LDA predicts that Mg2ZnNiO4 [Pm] has a total magnetic moment per atom of 0.25 μB per atom.
PBEsol gives the point defect Be_Ga in beta-GaSe [P63/mmc] (site fraction 1/16) (remark: doubtful: it includes the strain energy of another functional's geometry) a substitution energy E_sub of 0.65 eV.
rMS-RPBEl gives orthorhombic Ba2Sr3Pd [Immm] a DOS within ~0.2 eV of E_F of 0.948 states/eV per atom.
r²SCAN+D3(BJ) predicts that Ti2GaC MAX phase [P63/mmc] has a DOS within ~0.4 eV of E_F of 0.354 states/eV per atom.